Simulation summary

PBE0-D3(BJ) gives the gas-phase reaction SbCl2I → SbCl2 + I a Sb-I distance to the leaving ligand in the reactant of 2.706 Å, a total Wiberg-Mayer bond order to the leaving ligand of 0.98, a relaxed force constant of the bond that breaks of 149 N/m, a Bader charge on the leaving ligand in the reactant of -0.33 e and an electronic dissociation energy to unrelaxed fragments of 245 kJ/mol. PBE0-D3(BJ) predicts that the gas-phase reaction SbI2 → SbI + I has a Sb-I distance to the leaving ligand in the reactant of 2.699 Å, a total Wiberg-Mayer bond order to the leaving ligand of 1.07, a relaxed force constant of the bond that breaks of 152 N/m, a Bader charge on the leaving ligand in the reactant of -0.34 e and an electronic dissociation energy to unrelaxed fragments of 239 kJ/mol.